compound	system	theory	remark	result
wurtzite gallium nitride	Ca_{Ga}–P_{N} center, lowest formation energy configuration for each q	r²SCAN	not checked against measurements	lowest principal value of the defect elastic dipole, q = +1, Fermi energy at the valence-band maximum (expansion positive) 19.7 eV; intermediate principal double-force moment of the defect (elastic dipole, positive = expansive), charge +1, Fermi level at the top of the valence band 30.9 eV; most positive principal value of the elastic dipole tensor for charge state +1, Fermi level pinned at the VBM (positive for an expansive defect) 38.6 eV
amorphous In-Ga-Zn oxide (In:Ga:Zn = 1:4:1)	Ga atom (bonded to 5 O; 2.78 Å from the defect) at interstitial H (charge +1; as a hydroxyl; nearest metals Ga at 2.4 Å, Ga at 2.4 Å, Zn at 2.4 Å, Ga at 2.8 Å and Zn at 3.1 Å)	LAK on r2SCAN geometries	such values missed their lab check; a learned potential made the glass; the sign means little, as η is near 1	quadrupole interaction constant C_Q of the ⁷¹Ga nucleus -10.6 MHz
the gas-phase protolysis HfI4 + PH3 → Hf(PH2)I3 + HI	-	PBE0-D3(BJ)//ωB97X-D3(BJ)	the same calculation in ωB97M-V missed its lab check on activation energies; the saddle lies below the separated products	Δ‡H at 298 K (singlet PES, referenced to separated reactants) 118.5 kJ mol⁻¹
amorphous InGaO_x (In/Ga = 2/1)	In atom (bonded to 5 O; 3.82 Å from the defect) at an O vacancy holding one H (charge -1; as H on metal; the missing O was bonded to 2 In and 1 Ga; nearest metals In at 1.9 Å, In at 2.0 Å, Ga at 2.8 Å, In at 3.4 Å and In at 3.4 Å)	HSE06 on r2SCAN geometries	such values missed their lab check, which had only other elements; a learned potential made the glass; it may ionize in a larger cell; metals trap two of the electrons, and in HSE06 such forms are almost never as stable as charge +1; includes a lasting rearrangement of the glass; the sign means little, as η is near 1	indium-115 quadrupolar coupling C_Q -249 MHz